[DFT (r2SCAN)] tetragonal Mg2SnSiP4 (I-4): electronic permittivity by r2SCAN = 7.97
[DFT (r2SCAN)] tetragonal barium triselenide (P-42_1m): electronic permittivity by r2SCAN = 7.25
[DFT (r2SCAN)] monoclinic In2Ti2O7 (C2/m): electronic permittivity by r2SCAN = 4.18
[DFT (r2SCAN)] monoclinic SrWN3 (P2_1/c): electronic permittivity by r2SCAN = 5.72
[DFT (r2SCAN)] trigonal Ca6N3IBr2 (P-3m1): electronic permittivity by r2SCAN = 4.76
[DFT (r2SCAN)] orthorhombic SrHg2Se2S (Cmc2_1): electronic permittivity by r2SCAN = 7.67
[DFT (r2SCAN)] 1T-HfS2 (P-3m1): electronic permittivity by r2SCAN = 8.09 [experiment: electronic permittivity 5.3 (CdI2 type, in the basal plane, 298 K, infrared reflectance)]
[DFT (r2SCAN)] Cu2AlBS4 (I-4): electronic permittivity by r2SCAN = 6.81
[DFT (r2SCAN)] orthorhombic AgHgSBr (Pmma): electronic permittivity by r2SCAN = 5.46
[DFT (r2SCAN)] trigonal barium tetragermanate (P321): electronic permittivity by r2SCAN = 3.22
[DFT (r2SCAN)] TiNbSbO6 (Cc): electronic permittivity by r2SCAN = 5.81
[DFT (r2SCAN)] monoclinic K2CdSnO4 (C2): electronic permittivity by r2SCAN = 3.30
[DFT (r2SCAN)] Ga2GeTe (I-42d): electronic permittivity by r2SCAN = 13.61
[DFT (r2SCAN)] monoclinic InNb3O9 (Cc): electronic permittivity by r2SCAN = 5.17
[DFT (r2SCAN)] rhombohedral Ca2PI (R-3m): electronic permittivity by r2SCAN = 5.38
[DFT (r2SCAN)] orthorhombic LaSbS3 (Pnma): electronic permittivity by r2SCAN = 8.57
[DFT (r2SCAN)] monoclinic RbSm(CO3)2 (C2/c): electronic permittivity by r2SCAN = 2.74
[DFT (r2SCAN)] rhombohedral CdAlAsSe (R3m): electronic permittivity by r2SCAN = 7.42
[DFT (r2SCAN)] rhombohedral tricalcium uranate (R-3): electronic permittivity by r2SCAN = 3.56
[DFT (r2SCAN)] Ag2ZnGeS4 (Pmn21): electronic permittivity by r2SCAN = 6.33
[DFT (r2SCAN)] trigonal Bi2In2Se5 (P-3m1): electronic permittivity by r2SCAN = 11.26
[DFT (r2SCAN)] triclinic VSb3O7 (P-1): electronic permittivity by r2SCAN = 4.80
[DFT (r2SCAN)] Cu2MgSiS4 (Pmn21): electronic permittivity by r2SCAN = 6.05
[DFT (r2SCAN)] monoclinic SrGa2As2 (P2/m): electronic permittivity by r2SCAN = 11.50